DFT results

NaAt·2H2O (space group P-1, #2) by r²SCAN+rVV10 => electrons per atom (filled shells, O 2p) 5.0, band centre from the valence band top (filled shells, O 2p) -4.99 eV, electrons per atom (filled shells, H 1s) 0.4, band centre from the valence band top (filled shells, H 1s) -7.69 eV, electrons per atom (filled shells, At 6p) 5.6, band centre from the valence band top (filled shells, At 6p) -0.63 eV
LaRh3Bi (space group Imma) by r2SCAN => electrons per atom (filled shells, Bi 6s) 1.6, band centre from the Fermi level (filled shells, Bi 6s) -11.87 eV, electrons per atom (filled shells, Bi 6p) 3.2, band centre from the Fermi level (filled shells, Bi 6p) -3.85 eV
Sc4NiRh (space group C2/c, #15) by r2SCAN => electrons per atom (filled shells, Sc 3d) 1.8, band centre from the Fermi level (filled shells, Sc 3d) -1.75 eV, electrons per atom (filled shells, Ni 3d) 8.8, band centre from the Fermi level (filled shells, Ni 3d) -2.40 eV, electrons per atom (filled shells, Rh 4d) 8.5, band centre from the Fermi level (filled shells, Rh 4d) -2.95 eV
CeEuCoH6 (space group F-43m, #216) by r2SCAN => electrons per atom (filled shells, Ce 5d) 1.9, band centre from the valence band top (filled shells, Ce 5d) -4.23 eV, electrons per atom (filled shells, Ce 4f) 1.2, band centre from the valence band top (filled shells, Ce 4f) -0.75 eV, electrons per atom (filled shells, Eu 5d) 1.6, band centre from the valence band top (filled shells, Eu 5d) -4.49 eV
Sc2AgGa2 (space group P4/mbm, #127) by r2SCAN => electrons per atom (filled shells, Sc 3d) 1.8, band centre from the Fermi level (filled shells, Sc 3d) -1.50 eV, electrons per atom (filled shells, Ag 4d) 9.7, band centre from the Fermi level (filled shells, Ag 4d) -5.25 eV, electrons per atom (filled shells, Ga 4s) 1.2, band centre from the Fermi level (filled shells, Ga 4s) -6.66 eV
Rb3NiO2 (space group P4_12_12, #92) by r2SCAN => electrons per atom (filled shells, Rb 4p) 5.9, band centre from the valence band top (filled shells, Rb 4p) -12.62 eV, electrons per atom (filled shells, Ni 3d) 8.5, band centre from the valence band top (filled shells, Ni 3d) -1.95 eV, electrons per atom (filled shells, O 2p) 5.2, band centre from the valence band top (filled shells, O 2p) -3.42 eV
BaSrRh4Sn2 (space group P-6m2, #187) by r2SCAN => electrons per atom (filled shells, Ba 5p) 6.0, band centre from the Fermi level (filled shells, Ba 5p) -13.40 eV, electrons per atom (filled shells, Rh 4d) 8.6, band centre from the Fermi level (filled shells, Rh 4d) -1.84 eV, electrons per atom (filled shells, Sn 5s) 1.4, band centre from the Fermi level (filled shells, Sn 5s) -7.89 eV
PdCu2Au2Zn2 (space group C2/m) by r2SCAN => electrons per atom (filled shells, Pd 4d) 9.6, band centre from the Fermi level (filled shells, Pd 4d) -3.10 eV, electrons per atom (filled shells, Cu 3d) 9.8, band centre from the Fermi level (filled shells, Cu 3d) -2.69 eV, electrons per atom (filled shells, Au 5d) 9.8, band centre from the Fermi level (filled shells, Au 5d) -4.88 eV
Y2Rh12Ge7 (space group P-6, #174) by r2SCAN => electrons per atom (filled shells, Y 4d) 2.0, band centre from the Fermi level (filled shells, Y 4d) -2.80 eV, electrons per atom (filled shells, Rh 4d) 8.4, band centre from the Fermi level (filled shells, Rh 4d) -2.67 eV, electrons per atom (filled shells, Ge 4s) 1.3, band centre from the Fermi level (filled shells, Ge 4s) -9.64 eV
HfTi2C (space group Cmmm, #65) by r2SCAN => electrons per atom (filled shells, Hf 5d) 3.0, band centre from the Fermi level (filled shells, Hf 5d) -1.69 eV, electrons per atom (filled shells, Ti 3d) 2.8, band centre from the Fermi level (filled shells, Ti 3d) -1.46 eV, electrons per atom (filled shells, C 2p) 3.4, band centre from the Fermi level (filled shells, C 2p) -3.27 eV
SrNi(SeO4)2 (space group R-3, #148) by r²SCAN+U => electrons per atom (filled shells, Ni 3d) 8.2, band centre from the valence band top (filled shells, Ni 3d) -2.03 eV, electrons per atom (filled shells, Se 4p) 1.4, band centre from the valence band top (filled shells, Se 4p) -5.59 eV, electrons per atom (filled shells, O 2p) 4.9, band centre from the valence band top (filled shells, O 2p) -2.51 eV
TlAgZrF6 (space group P312, #149) by r2SCAN => electrons per atom (filled shells, Tl 6s) 1.9, band centre from the valence band top (filled shells, Tl 6s) -2.23 eV, electrons per atom (filled shells, Tl 6p) 0.3, band centre from the valence band top (filled shells, Tl 6p) -3.99 eV, electrons per atom (filled shells, Ag 4d) 10, band centre from the valence band top (filled shells, Ag 4d) -0.49 eV
Rh2IrZn (space group Cm, #8) by r2SCAN => electrons per atom (filled shells, Rh 4d) 8.3, band centre from the Fermi level (filled shells, Rh 4d) -2.86 eV, electrons per atom (filled shells, Ir 5d) 7.9, band centre from the Fermi level (filled shells, Ir 5d) -3.39 eV, electrons per atom (filled shells, Zn 3d) 10, band centre from the Fermi level (filled shells, Zn 3d) -7.25 eV
Cs4RbK3I8 (space group R-3m, #166) by r²SCAN+rVV10 => electrons per atom (filled shells, Cs 5p) 6.0, band centre from the valence band top (filled shells, Cs 5p) -6.93 eV, electrons per atom (filled shells, Rb 4p) 6.0, band centre from the valence band top (filled shells, Rb 4p) -9.26 eV, electrons per atom (filled shells, K 3p) 6.0, band centre from the valence band top (filled shells, K 3p) -12.27 eV
KTaV2O8 (space group Pnma) by r2SCAN => electrons per atom (filled shells, O 2p) 4.8, band centre from the valence band top (filled shells, O 2p) -1.98 eV
Ni9CuAl2 (space group P4/mmm, #123) by r2SCAN => electrons per atom (filled shells, Ni 3d) 8.9, band centre from the Fermi level (filled shells, Ni 3d) -2.06 eV, electrons per atom (filled shells, Cu 3d) 9.7, band centre from the Fermi level (filled shells, Cu 3d) -3.09 eV, electrons per atom (filled shells, Al 3p) 2.5, band centre from the Fermi level (filled shells, Al 3p) -4.37 eV
Y2PdPt3Si4 (space group P-4m2, #115) by r2SCAN => electrons per atom (filled shells, Si 3p) 2.9, band centre from the Fermi level (filled shells, Si 3p) -4.21 eV
La2AlTe (space group Cmcm, #63) by r²SCAN+rVV10 => electrons per atom (filled shells, La 5d) 2.1, band centre from the Fermi level (filled shells, La 5d) -2.01 eV, electrons per atom (filled shells, La 4f) 0.1, band centre from the Fermi level (filled shells, La 4f) -1.74 eV, electrons per atom (filled shells, Al 3p) 2.3, band centre from the Fermi level (filled shells, Al 3p) -1.27 eV
Sc2CoCuGa4 (space group Amm2) by r2SCAN => electrons per atom (filled shells, Sc 3d) 1.9, band centre from the Fermi level (filled shells, Sc 3d) -1.95 eV, electrons per atom (filled shells, Co 3d) 8.0, band centre from the Fermi level (filled shells, Co 3d) -1.38 eV, electrons per atom (filled shells, Cu 3d) 9.6, band centre from the Fermi level (filled shells, Cu 3d) -3.83 eV
AuGa4Se7 (space group Pmn2_1, #31) by r²SCAN+rVV10 => electrons per atom (filled shells, Au 5d) 9.6, band centre from the Fermi level (filled shells, Au 5d) -3.19 eV, electrons per atom (filled shells, Ga 4s) 1.0, band centre from the Fermi level (filled shells, Ga 4s) -7.25 eV, electrons per atom (filled shells, Ga 4p) 1.7, electrons per atom (filled shells, Se 4p) 4.4
C8H8Br2O6 (space group P2_1/c, #14) by r²SCAN+rVV10 => electrons per atom (filled shells, C 2p) 2.4, band centre from the valence band top (filled shells, C 2p) -4.94 eV, electrons per atom (filled shells, H 1s) 0.4, band centre from the valence band top (filled shells, H 1s) -6.80 eV, electrons per atom (filled shells, O 2p) 4.7, band centre from the valence band top (filled shells, O 2p) -3.92 eV
LaCe2Pd4Ge2Si2 (space group Immm) by r2SCAN => electrons per atom (filled shells, La 5d) 2.0, band centre from the Fermi level (filled shells, La 5d) -2.35 eV, electrons per atom (filled shells, La 4f) 0.2, band centre from the Fermi level (filled shells, La 4f) -1.58 eV, electrons per atom (filled shells, Ce 5d) 2.1, band centre from the Fermi level (filled shells, Ce 5d) -2.48 eV
TeO2 (space group C2) by r2SCAN => electrons per atom (filled shells, Te 5s) 1.4, band centre from the valence band top (filled shells, Te 5s) -8.12 eV, electrons per atom (filled shells, Te 5p) 1.9, band centre from the valence band top (filled shells, Te 5p) -4.27 eV, electrons per atom (filled shells, O 2p) 5.0, band centre from the valence band top (filled shells, O 2p) -2.66 eV
Cu6InGa (space group Pmm2) by r2SCAN => electrons per atom (filled shells, Cu 3d) 9.7, band centre from the Fermi level (filled shells, Cu 3d) -3.30 eV, electrons per atom (filled shells, In 5s) 1.3, band centre from the Fermi level (filled shells, In 5s) -6.58 eV, electrons per atom (filled shells, In 5p) 2.8, band centre from the Fermi level (filled shells, In 5p) -3.79 eV